Calculated properties

rev-vdW-DF2 predicts that aluminum cluster (n = 6) on a bare MgO(100) substrate (best structure from the search, no reaction with the substrate) (remark: the same calculation in r2SCAN+rVV10 missed its lab check) has an Eb = [n E_adatom/slab − E_cluster/slab − (n − 1) E_slab]/n of 1.13 eV, an E_(N−1) + E1 − EN (adsorbed clusters and isolated adatom) of 1.32 eV, a formation energy per atom relative to the bulk metal of 0.97 eV, a per-atom atomization energy of the supported cluster, to free atoms and the bare surface of 2.37 eV, an energy to split into supported clusters of 4 and 2 atoms of 1.09 eV and an energy to split into supported clusters of 3 and 3 atoms of 2.01 eV.
transition-state theory on optB88-vdW//r2SCAN+rVV10 gives the reaction HfCl4 → HfCl3* + Cl* at a full inhibitor layer of iodoethane (bound by EtI → C2H4* + I* + ½ H2; 2.7 per nm²), less one molecule per cell, on bare W(110) slab (lateral cell area 1.48 nm², under 10 Pa of gas) (remark: not checked against measurements; a lower path may exist; from a constrained structure, not a true saddle; the inhibitors move aside, over an unknown barrier; the reference layer relaxed to a lower form; the top may be a constrained point on the way into the layer; with estimated vibrations) a log10 of the net rate per site in s⁻¹ at 150 °C, ignoring competing reactions of 0.4, a log10 of the net rate per site in s⁻¹ at 250 °C, ignoring competing reactions of 2.3 and a log10 of the net rate per site in s⁻¹ at 350 °C, ignoring competing reactions of 0.5.
r2SCAN on r2SCAN+rVV10 geometries gives a Mo atom (bonded to 6 C) of intact adsorbed Mo(CO)6 on clean monoclinic HfO₂(1̄11) surface (coverage 0.76 × 10¹⁴ cm⁻²) a ground-state Bader charge of Mo of 1.42 e, a Bader atomic charge q(Mo) in the core-hole final state, hole charge counted of 1.11 e and an increase in the adsorbate's Bader electron population with the core hole (an overestimate of the charge transfer) of 0.16.
ωB97M-V//ωB97X-D3(BJ) predicts that the product complex of the gas-phase ligand exchange MoO2F2 + AlH3 → MoH(O)2F + AlH2F (singlet) (remark: not checked against measurements) has an enthalpy at 298 K with respect to the infinitely separated reactants of -222.3 kJ mol⁻¹.
r²SCAN gives the Σ19 (532)[-111] symmetric tilt grain boundary in fcc Cu a largest interstitial void radius, measured to the nearest nucleus of 1.97 Å.
ωB97M-V//ωB97X-D3(BJ) gives the gas-phase dissociative electron attachment e⁻ + InH3(NCMe) → InH3⁻ + MeCN (NCMe: acetonitrile) (remark: not checked against measurements) a thermochemical threshold at 0 K of 0.02 eV.
HISS gives amorphous indium gallium zinc oxide with In:Ga:Zn = 2:3:1 (remark: a learned potential made the glass; larger cells give narrower gaps) a calculated band gap counting localized tail states as band states of 3.62 eV.
r²SCAN gives O on the As site paired with an As-on-Ga antisite (OAs–AsGa) in zinc-blende GaAs (lowest-energy configuration for each charge state) a lowest principal value of the defect elastic dipole, q = +1, Fermi energy at the valence-band maximum (expansion positive) of -13.3 eV, a middle principal elastic dipole moment at charge +1, Fermi level at VBM (sign convention: positive expands the crystal) of -13.3 eV and a largest principal value of the elastic dipole tensor in charge state +1 with the Fermi level at the VBM (positive for lattice expansion) of 5.9 eV.
RPBE//rev-vdW-DF2 gives the H-elimination step cyclo[CH₂CH₂CH₂CH₂CHCH]* → cyclo[CH₂CH₂CH₂CHCHCH]* + H* on an Ir(111) slab an apparent activation energy relative to the gas-phase reactant of 0.61 eV.
r2SCAN+rVV10//rev-vdW-DF2 predicts that the Ir(C₂H₅)F₅ adsorbate on the Al/Ir-terminated IrAl(110) facet (remark: the same calculation in rev-vdW-DF2 missed its lab check) has a ΔE_form (ref. Ir(s), CH₄(g), HF(g), H₂(g)) of 2.19 eV.
RPBE on rescaled rev-vdW-DF2 geometries predicts that interstitial N in the subsurface of Si-terminated IrSi(011) (axes b < a < c, 1.3 N atoms/nm², most stable site up to 2.15 Å deep) (remark: the same calculation in rev-vdW-DF2 missed its lab check on pure metals) has a solution energy of nitrogen with respect to gaseous NH₃ less 3/2 H₂ (exothermic negative) of 3.16 eV and an energy with respect to surface-adsorbed N of 1.29 eV.
GGA-PBEsol predicts that Si-terminated fluorite NiSi₂(111) joined to a like-terminated fluorite NiSi₂(111) slab through 8 × 10¹⁴ atoms cm⁻² of carbon (bottom-to-top order, close-packed directions parallel, both leads aligned) (remark: the same calculation in r2SCAN missed its lab check; an idealized interface; a lower structure may exist) has a work of separation W_sep at the weakest plane of 2.15 J m⁻².
transition-state theory on HSE06-D3(BJ)//r2SCAN+rVV10 gives the reaction Si-H* + Mo(NMe2)4 → Si-Mo(NMe2)3* + HNMe2 (Mo(NMe2)4 = tetrakis(dimethylamido)molybdenum) on Si(100)-(2×1):H with one H per dimer atom (lateral cell area 1.18 nm², under 10 Pa of gas) (remark: r2SCAN+rVV10 missed its lab check on sticking probabilities; a higher saddle may lie on the way; an electron probably moves on adsorption) a log10 of the net rate per site in s⁻¹ at 150 °C, ignoring competing reactions of 0.3, a log10 of the net rate per site in s⁻¹ at 250 °C, ignoring competing reactions of 0.0, a log10 of the net rate per site in s⁻¹ at 350 °C, ignoring competing reactions of -0.1 and a log10 of the net rate per site in s⁻¹ at 450 °C, ignoring competing reactions of -0.2.
ωB97M-V//ωB97X-D3(BJ) predicts that the gas-phase dissociative ionization e⁻ + Ni(C2Me2)(CO)3 → Ni(CO)3⁺ + MeC≡CMe + 2 e⁻ (C2Me2: 2-butyne) (remark: not checked against measurements; far from the other functionals; the double hybrid and the other functionals disagree) has a thermochemical threshold at 0 K of 8.10 eV.
r²SCAN predicts that polar orthorhombic (Pca21) Hf0.5Zr0.5O2 ((001) film at -3% biaxial strain, one quasi-random Hf16Zr16O64 cell, single domain, axis 1 the long one and 3 along the polarization as counted from fluorite) (remark: not checked against measurements; functionals disagree widely) has a piezoelectric tensor component e33 of -0.34 C/m².
HSE06 ΔSCF on r2SCAN geometries predicts that As on Si's site next to F on O's site in alpha-quartz SiO2 (space group P3221) (charge 0, atom: F with 1 Si at 1.58 Å, part of the defect) (remark: such values missed their lab check, which had only other elements) has a F 1s core-level binding energy shift relative to substitutional F on the O site in charge state +1 of -4.24 eV.
r2SCAN+rVV10 predicts that the reaction [C4H9S]* + Ru(cymene)(chd) → [C4H9S]Ru(cymene)* + chd (Ru(cymene)(chd) = (1,3-cyclohexadiene)(p-cymene)ruthenium) at a full inhibitor layer of butanethiol (bound by BuSH → C4H9S* + ½ H2; 5.7 per nm²) on bare Ru(0001) (1.57 nm² cell) (remark: not checked against measurements; from a constrained structure, not a true saddle) has a transition-state energy relative to the separated reactants of 7.39 eV and a ΔE‡ (from the adsorbed state) of 8.06 eV.
ωB97M-V/SMD//B3LYP-D4 gives the CH₃C(O)OOH + GeHF₂(GeH₃) reaction yielding CH₃COOH + GeF₂(OH)(GeH₃) in water (1 mol dm⁻³ in pure water, undissociated forms, no explicit solvent) (remark: checked against only a few measurements) a ΔG at 25 °C of -389.4 kJ mol⁻¹ and a ΔE_elec of reaction of -395.0 kJ mol⁻¹.
HSE gives oxygen vacancy with incorporated hydrogen near the interface between amorphous Al₂O₃ and the amorphous InGaZnO₄ beneath it (z = 5.1 Å into amorphous Al₂O₃, with z = 0 at interface 2) (remark: one site in one model; one charge is only metastable; the passivant doesn't stay bonded at the defect; includes a wider rearrangement of the stack; its depth differs with its charge; this method missed its lab check) an E(+3/+2) − EV, with EV of amorphous InGaZnO₄ of 5.58 eV and an E(+3/+1) − EV, with EV of amorphous InGaZnO₄ of 3.26 eV.
HSE predicts that interstitial Ti in β-Si3N4 (space group P63/m) (charge +2, spin 1, about S6 symmetry, nucleus: N with 3 Si at 1.70 to 1.73 Å, 4.47 Å from the atom with the most spin, mean of 6 alike) has a principal component of A(¹⁴N) with the smallest absolute value of 0.23 MHz, a principal component of A(¹⁴N) with the second-largest magnitude of 0.24 MHz, a largest-magnitude principal value of the ¹⁴N hyperfine tensor of 0.56 MHz and a core polarisation term of the ¹⁴N isotropic HFCC of -0.04 MHz.
r2SCAN on r2SCAN+rVV10 geometries gives the reaction Si-O + H2O → Si-OH + H-O of one molecule with one Si-O bond in amorphous Na2Si2O5 (at one 1.57 Å bond picked for a low transition state, with the attacked Si bonded to 4 O, and the leaving O to 1 Si and 3 Na at angles of 119°, 119° and 120° to the bond) (remark: the same calculation in r2SCAN+rVV10 missed its lab check on reaction energies; a learned potential made the glass; other bonds change too; the search is unsure in glasses with a metal; the attacked bond doesn't fully break) a ΔrE relative to the infinitely separated molecule and glass, negative if exoergic of -0.19 eV.
harmonic transition-state theory on RPBE//rev-vdW-DF2 gives the reaction Co(acac)3* → Co(acac)2* + acac* on Co/Si-terminated CoSi(100) (acac: acetylacetonate) (remark: no saddle, and the path may rise further; the reactant is unbound in this method, so this means little) a log10 k_fwd (s⁻¹) at 200 °C of 8.8, a log10 k_fwd (s⁻¹) at 300 °C of 9.7 and a log10 k_fwd (s⁻¹) at 400 °C of 10.3.
r2SCAN-D4//ωB97X-D3(BJ) gives the H-loss channel forming YH₂⁻ in DEA to gaseous YH₃ (remark: not checked against measurements) a thermochemical threshold at 0 K of 2.06 eV.
PBE0-D3(BJ) on r2SCAN+rVV10 geometries predicts that the reaction Si-CH3 + HCl → Si-Cl + CH4 of one molecule with one Si-CH3 bond in a-SiC:H with 42 at.% H (modeled as Si₄₀C₄₄H₆₀) (at one 1.89 Å bond picked as typical, with the attacked Si bonded to 3 C and 1 Si, and the leaving C to 3 H and 1 Si at angles of 107°, 107° and 119° to the bond) (remark: the glass is a bond-switching model) has a calculated supercell bandgap at the Γ point prior to insertion of the molecule of 4.67 eV, a calculated Γ-point band gap of the supercell in the pre-reaction complex of 4.67 eV and a calculated zone-center band gap of the reacted supercell of 4.53 eV.